formula	space group	system	theory	remark	result	experiment
trigonal SnGe3	P3m1, No. 156	Sb_Ge defect (next to 1 Ge and 3 Sn), 1/27 substitution	DFT (PBEsol)	-	unit-cell parameter a 4.184 Å; unit cell dimension c 6.888 Å; ⟨d_NN⟩ (dopant site, 4-fold coordination) 2.752 Å; ΔV_atom/V_atom 1.673 %	-
orthorhombic HfSn2GeO8	Immm, No. 71	neutral V_Sn defect, supercell size: 24 atoms, reference: pure elements	MACE-MPA-0 (machine-learned potential)	-	defect formation enthalpy ΔH_f 10.78 eV	-
orthorhombic KMgAs	Pmmn, No. 59	Bi_Mg defect, (100) biaxial strain ε_∥ = -3% (ordered-cell indexing), 1 of 8 sublattice sites	DFT (PBE)	-	unit-cell parameter a 4.440 Å; lattice parameter b 4.777 Å; unit cell dimension c 7.632 Å; ⟨d_NN⟩ (dopant site, 4-fold coordination) 2.951 Å; ΔV_atom/V_atom 3.263 %	-
TaReS2Te2	No. 44	neutral S antisite on the Re site, simulation box of 24 atoms	DFT (PBE)	-	electronic DOS in a window of about ±0.4 eV centered on the Fermi energy 0.397 states/eV per atom	-
hexagonal LaNbInC	P63mc, No. 186	-	rVV10	-	electronic DOS in a window of about ±0.4 eV centered on the Fermi energy 0.655 states/eV per atom	-
rock-salt EuO	-	-	MACE-MPA-0 (machine-learned potential)	-	formation enthalpy -2.93 eV atom⁻¹	formation enthalpy = -592 kJ/mol (298 K)
InGaAl4P6	Cm	-	WC	-	calculated bandgap energy 1.49 eV	-
monoclinic Ga8P6AsSb	Cm, No. 8	-	AM05	-	CBM effective mass 0.10 m_e	-
orthorhombic LaTaN2O(1 1 0) slab	Fmmm, No. 69	11.2 Å thick film	WC	-	electron affinity (EA) 3.48 eV	-
Mg2ZnO3	C2/m	(100) surface, 12.8 Å film	DFT (PBE)	-	ionisation energy 5.16 eV	-
CdZnTe2	P1	neutral Te vacancy (site 4 of 4), 32-atom cell, from the pure elements	r2SCAN meta-GGA	-	defect formation enthalpy ΔH_f 2.82 eV	-
trigonal MgCdTe2	P3m1, No. 156	As_Te defect (next to 3 Cd and 1 Mg), 1/18 substitution	r2SCAN meta-GGA	-	unit-cell parameter a 4.569 Å; unit cell dimension c 7.532 Å; ⟨d_NN⟩ (dopant site, 4-fold coordination) 2.606 Å; ΔV_atom/V_atom -1.362 %	-
rhombohedral MgIn2Se4	R-3m, No. 166	atomically thin sheet, N = 2 layers	PBEsol+D3	-	reciprocal of the direction-averaged inverse hole effective mass 1.083 m_e	-
CoFe	-	(110) thin film, about 12 Å thick, with manganese in place of the outermost iron	r2SCAN meta-GGA	-	magnetic moment per atom 2.49 μB/atom	-
tetragonal Sr2HfTiO6	I4/m, No. 87	neutral Ti_Sr defect, periodic cell with 30 atoms	AM05	doubtful: the moment doesn't fit the electron count, so bands are partly filled on this k-mesh	net spin magnetization integrated over the cell 1.875 μB; maximum spin magnetic moment on a single atom 0.950 μB	-
hexagonal NbWSe2Te2	P-6m2, No. 187	neutral Te_Se defect, periodic cell with 24 atoms	DFT-LDA	doubtful	electronic DOS in a window of about ±0.4 eV centered on the Fermi energy 0.502 states/eV per atom	-
InSb(1 1 0) slab	-	7.0 Å thick film	DFT (PBE)	-	surface formation energy 0.38 J m-2	-
cubic VPtSi(1 1 0) slab	F-43m, No. 216	8.2 Å thick film	RPBE	-	E_vac − E_F 4.15 eV	-
Ta3CN2	R32	-	r2SCAN meta-GGA	-	mean atomic volume 11.0 Å^3/atom	-
rhombohedral YLuSc2O6	R3, No. 146	-	DFT-LDA	doubtful: it includes the strain energy of another functional's geometry	formation enthalpy -3.82 eV atom⁻¹	-
trigonal La2O2Se	P-3m1, No. 164	Sb_Se defect, 1/6 substitution	DFT (PBEsol)	-	unit-cell parameter a 4.047 Å; unit cell dimension c 7.232 Å; ⟨d_NN⟩ (dopant site, 6-fold coordination) 3.208 Å; ΔV_atom/V_atom 1.763 %	-
orthorhombic FeB2	Pnma, No. 62	-	HSE06 hybrid DFT	-	calculated lowest direct band-gap energy E_dir 1.415 eV	-
1T-SnSe2	P-3m1, No. 164	atomically thin sheet, N = 2 layers	HSE06 hybrid DFT	-	electron affinity (EA) 5.19 eV	SnSe2 (P-3m1): electron affinity = 5.18 eV (n-type)
HfZr2TiO8	P-42m	neutral Zr vacancy, 24-atom cell	DFT (PBE)	-	calculated maximum bandgap in the neighbourhood of the Fermi energy 3.471 eV; calculated HOMO-LUMO energy gap ΔE_HL 0.000 eV	-